DFT results

Within MACE-MPA-0 (machine-learned potential), CuAuK4As2 (space group No. 12) is found to have an enthalpy of formation of -0.44 eV atom⁻¹.
Within LDA, GaNi2Zr2Sb (space group No. 122) (remark: doubtful: it includes the strain energy of another functional's geometry) is found to have an enthalpy of formation of -0.74 eV atom⁻¹.
MgZn3Te4 (space group P3m1) was studied in GAM (remark: doubtful: it includes the strain energy of another functional's geometry), where its enthalpy of formation equals -0.33 eV atom⁻¹.
Experimentally, HfO2 (monoclinic, P21/c) has a formation enthalpy of -1144.7 kJ/mol (298 K). cotunnite HfO2 (space group Pnma) was studied in SevenNet-0 (machine-learned potential), where its enthalpy of formation equals -3.46 eV atom⁻¹.